Simulation summary

We ran HSE06, as a correction to r²SCAN+rVV10 on SrBi4ZnO12(0 0 1) surface [P2_1/m, No. 11] and found that its IP_HSE06 is 9.22 eV and its depth of the HSE06 conduction band edge below the vacuum level at the most stable surface is 6.95 eV.
We ran HSE06, as a correction to r²SCAN+rVV10 on CaMg2Mn2(CN2)5(5 1 -1) surface [C2/m, No. 12] (against: CdTe) and found that its IP_HSE06 is 5.15 eV and its HSE06 electron affinity is 1.29 eV.
We ran HSE06, as a correction to r²SCAN+rVV10 on CsTbTeCl2(1 0 0) surface [P4/mbm, No. 127] (remark: 4f levels left out) and found that its IP_HSE06 is 5.53 eV and its HSE06 electron affinity is 3.16 eV.
We ran HSE06, with the vacuum from r²SCAN+rVV10 on the (1 0 0) face of niobium oxytrifluoride (NbOF3) [Cmcm, No. 63] and found that its IP_HSE06 is 10.82 eV and its depth of the HSE06 conduction band edge below the vacuum level at the most stable surface is 6.77 eV.
We ran HSE06, as a correction to r²SCAN+rVV10 on the (001) surface of Cs6As2Se7 [P21] (remark: from the mean of two faces 0.6 eV apart; about 0.6 eV more on a face of like energy) and found that its IP_HSE06 is 3.70 eV and its depth of the HSE06 conduction band edge below the vacuum level at the most stable surface is 1.79 eV.
We ran HSE06, as a correction to r²SCAN on Na3YIn2S6(1 3 1) surface [C2/m, No. 12] (atoms: as cut, against: water) and found that its IP_HSE06 is 5.71 eV and its HSE06 electron affinity is 2.62 eV.
We ran HSE06, as a correction to r²SCAN+rVV10 on the (010) surface of MgCd2ZnGe4N8 [Pc] and found that its IP_HSE06 is 6.34 eV and its HSE06 electron affinity is 3.25 eV.
We ran HSE06, as a correction to r²SCAN+rVV10 on the (100) surface of LiNbO2F2 [P21/c] and found that its IP_HSE06 is 9.23 eV.
When the (10-10) surface of SiC [P63mc] (against: water) is calculated with HSE06, as a correction to r²SCAN+rVV10, the IP_HSE06 is 6.19 eV and the HSE06 electron affinity is 2.90 eV. As measured, SiC (cubic, F-43m) has an ionisation energy of 7 eV (photoemission threshold). As measured, SiC (phase not stated) has an electron affinity of 4 eV.
When (NH4)2ThW6(S2)6(S6)S2Br14(0001) surface [R-3, No. 148] (against: water) is calculated with HSE06, as a correction to r²SCAN+rVV10, the IP_HSE06 is 5.20 eV and the HSE06 electron affinity is 2.11 eV.
When the (1 0 0) face of W3O8(SO4) [P1, No. 1] is calculated with HSE06, as a correction to r²SCAN+rVV10 (remark: from the mean of two unlike faces; the crystal distorts in a learned potential), the IP_HSE06 is 10.52 eV and the depth of the HSE06 conduction band edge below the vacuum level at the most stable surface is 7.84 eV.
We ran HSE06, as a correction to r²SCAN+rVV10 on SnTeO4F2(0 0 1) surface [P-42_1m, No. 113] (against: GaN) and found that its IP_HSE06 is 10.45 eV and its HSE06 electron affinity is 7.07 eV.
When InGa2AlO6(0 1 0) surface [Pna2_1, No. 33] is calculated with HSE06, as a correction to r²SCAN+rVV10, the IP_HSE06 is 9.00 eV and the HSE06 electron affinity is 4.74 eV.
When the (0001) surface of ScInSe2 [R-3m] is calculated with HSE06, as a correction to r²SCAN+rVV10, the IP_HSE06 is 3.54 eV and the depth of the HSE06 conduction band edge below the vacuum level at the most stable surface is 3.20 eV.
We ran HSE06, as a correction to r²SCAN+rVV10 on the (0 1 0) face of bismuthyl nitrate (BiO(NO3)) [Pcca, No. 54] and found that its IP_HSE06 is 9.51 eV and its depth of the HSE06 conduction band edge below the vacuum level at the most stable surface is 5.39 eV.
When WBS4(0 0 1) surface [P1, No. 1] is calculated with HSE06, as a correction to r²SCAN+rVV10, the IP_HSE06 is 5.92 eV and the HSE06 electron affinity is 3.43 eV.
When Ti3Ta2WO14(0 0 1) surface [P2_1/m, No. 11] is calculated with HSE06, as a correction to r²SCAN+rVV10, the IP_HSE06 is 9.61 eV and the depth of the HSE06 conduction band edge below the vacuum level at the most stable surface is 7.11 eV.
We ran HSE06, as a correction to r²SCAN+rVV10 on CrW2Mo2O15(0 0 1) surface [P-1, No. 2] (remark: the crystal distorts in a learned potential) and found that its IP_HSE06 is 9.70 eV and its depth of the HSE06 conduction band edge below the vacuum level at the most stable surface is 6.52 eV.
We ran HSE06, as a correction to r²SCAN+rVV10 on zinc-blende beryllium telluride(1 1 0) surface and found that its IP_HSE06 is 5.66 eV and its HSE06 electron affinity is 2.98 eV.
When pyrochlore scandium pyrogermanate(1 1 0) surface (against: GaAs) is calculated with HSE06, as a correction to r²SCAN, the IP_HSE06 is 7.92 eV and the HSE06 electron affinity is 2.32 eV.
We ran HSE06, as a correction to r²SCAN+rVV10 on the (001) surface of BiInF8 [P-1] (atoms: as cut) and found that its IP_HSE06 is 11.86 eV and its HSE06 electron affinity is 8.19 eV.
When Cs2Rb2BaSrTh2O8(0 0 1) surface [C2/m, No. 12] is calculated with HSE06, as a correction to r²SCAN (remark: about 1.7 eV more on a face of like energy), the IP_HSE06 is 2.05 eV and the HSE06 electron affinity is -1.82 eV.
When the (0 1 0) face of lanthanum tantalate (LaTaO4) [C2/c, No. 15] (against: InP) is calculated with HSE06, as a correction to r²SCAN, the IP_HSE06 is 7.91 eV and the HSE06 electron affinity is 2.26 eV.
When Li2VF6(2 0 -1) surface [C2/m, No. 12] is calculated with HSE06, as a correction to r²SCAN, the IP_HSE06 is 9.17 eV and the HSE06 electron affinity is 5.91 eV.
We ran HSE06, as a correction to r²SCAN+rVV10 on ordered Mg0.75Cd0.25Se(0 1 0) surface [Pmn2_1, No. 31] (atoms: as cut, against: water) and found that its IP_HSE06 is 5.82 eV and its HSE06 electron affinity is 2.55 eV.
We ran HSE06, with the vacuum from r²SCAN+rVV10 on the (111) surface of vacancy-ordered double perovskite K2TiCl6 [Fm-3m] and found that its IP_HSE06 is 7.58 eV and its depth of the HSE06 conduction band edge below the vacuum level at the most stable surface is 4.19 eV.
When NaDyO2(10-14) surface [R-3m, No. 166] (against: CdTe) is calculated with HSE06, as a correction to r²SCAN+rVV10 (remark: about 2.2 eV less on a face of like energy; 4f levels left out), the IP_HSE06 is 5.63 eV and the HSE06 electron affinity is -0.32 eV.
We ran HSE06, as a correction to r²SCAN+rVV10 on Rb2CuP(1 0 0) surface [Cmcm, No. 63] and found that its IP_HSE06 is 1.47 eV and its depth of the HSE06 conduction band edge below the vacuum level at the most stable surface is -0.41 eV.
We ran HSE06, as a correction to r²SCAN+rVV10 on half-Heusler FeZrTe(1 1 0) surface (atoms: as cut) and found that its IP_HSE06 is 4.06 eV and its HSE06 electron affinity is 2.26 eV.
We ran HSE06, as a correction to r²SCAN+rVV10 on CuAlSeS(0 1 1) surface [I2_12_12_1, No. 24] (against: water) (remark: from the mean of two faces 0.5 eV apart) and found that its IP_HSE06 is 6.17 eV and its HSE06 electron affinity is 3.51 eV.
When ZnTcO3F3(1 1 0) surface [Pmn2_1, No. 31] is calculated with HSE06, as a correction to r²SCAN+rVV10, the IP_HSE06 is 9.76 eV and the depth of the HSE06 conduction band edge below the vacuum level at the most stable surface is 5.83 eV.
We ran HSE06, as a correction to r²SCAN+rVV10 on ordered Mg0.8Cd0.2Te(0 0 1) surface [P2_1, No. 4] (against: water) (remark: about 0.4 eV more on a face of like energy) and found that its IP_HSE06 is 6.21 eV and its HSE06 electron affinity is 3.22 eV.